Calculated properties

| formula | case | method | remark | result |
|---|---|---|---|---|
| CH3C(CH)CH2* → CH2C(CH)CH2* + H* on Ru(10-15) | - | RPBE//rev-vdW-DF2 | - | forward activation barrier from the adsorbed reactant 0.35 eV |
| the reaction SiH* → H* + Si* on Ni(111) | - | rev-vdW-DF2 | this method missed its lab check; the saddle is mainly another motion than the bond's breaking | forward activation barrier from the adsorbed reactant 0.58 eV |
| the reaction CH3CH(CH3)NCHCNCH(CH3)CH3* → CH3CH(CH3)NCHC* + CH3CH(CH3)N* on Si-terminated CoSi2(111) | - | rev-vdW-DF2 | this method missed its lab check | forward activation barrier from the adsorbed reactant 1.16 eV |
| reaction Ru(Me-amd)(CO)2* → Ru(Me-amd)(CO)* + CO* on Al-terminated RuAl(100) | Me-amd: N,N'-dimethylacetamidinate | optB88-vdW//rev-vdW-DF2 | the same calculation in rev-vdW-DF2 missed its lab check; the saddle has no imaginary mode on a rigid slab; the barrier may be too low, as DFT didn't follow the whole path | forward activation barrier from the adsorbed reactant 1.44 eV |
| reaction Ni(Cp)* → Ni(cyclo[CCHCHCHCH])* + H* on Al/Ni-terminated NiAl(110) precovered with 3.2 I per nm² | periodic surface cell of 0.94 square nanometres | rev-vdW-DF2 | this method missed its lab check on clean surfaces' barriers; the barrier may be too high, as the path starts above the reactants' lowest state | forward activation barrier from the adsorbed reactant 2.00 eV; Ea of the reverse step, with the products adsorbed apart as the reference 1.05 eV |
| formation of surface-bound ethylcyclopentadienyl and SiH2 from adsorbed cyclo[C(CH2CH3)(SiH2)CHCHCHCH] on the mixed Ni–Si termination of NiSi(111) | - | r2SCAN+rVV10//rev-vdW-DF2 | the same calculation in rev-vdW-DF2 missed its lab check; a lower path, on which other bonds change too, may exist | forward activation barrier from the adsorbed reactant 1.07 eV |
| the reaction CH3CH2CH2CH2* → CH3CH2CH2CH* + H* on Rh(111) | - | r2SCAN+rVV10//rev-vdW-DF2 | the same calculation in rev-vdW-DF2 missed its lab check; the slab's lower magnetic state isn't used | forward activation barrier from the adsorbed reactant 0.33 eV |
| conversion of the ring species cyclo[CCCH2CH2CHCHCHCH2]* to cyclo[CCCH2CHCHCHCHCH2]* with release of H* onto Al/Ir-terminated IrAl(110) | - | rev-vdW-DF2 | this method missed its lab check | forward activation barrier from the adsorbed reactant 0.82 eV |
| Co(0001) surface reaction cyclo[CH2CH2CH2CHCHCH]* → 1,3-cyclohexadiene* + H* | chd: 1,3-cyclohexadiene | optB88-vdW//rev-vdW-DF2 | the same calculation in rev-vdW-DF2 missed its lab check | forward activation barrier from the adsorbed reactant 0.58 eV |
| the reaction Al(CH3CH(CH2)CH3)2Cl* → Al(CH3CH(CH2)CH3)Cl* + CH3CH(CH2)CH3* on Al-terminated θ-CuAl2(001) | - | r2SCAN+rVV10//rev-vdW-DF2 | the same calculation in rev-vdW-DF2 missed its lab check | forward activation barrier from the adsorbed reactant 0.48 eV; transition-state energy referenced to the vapor-phase reactant -1.20 eV |
| reaction Al(N(CH3)2)(CH3)2* → Al(N(CH3)2)(CH3)* + CH3* on Al/Sc-terminated Al3Sc(111) | - | RPBE//rev-vdW-DF2 | - | forward activation barrier from the adsorbed reactant 0.57 eV; transition-state energy referenced to the vapor-phase reactant 0.17 eV |
| the reaction MoO2Br2* → MoOBr2* + O* on Mo(110) precovered with 6.2 O per nm² | 1.12 nm² cell | optB88-vdW//rev-vdW-DF2 | the same calculation in rev-vdW-DF2 missed its lab check on clean surfaces' barriers; the layer rearranges into a higher form than its reference, and a lower one may exist; it may split as it lands | forward activation barrier from the adsorbed reactant 0.51 eV |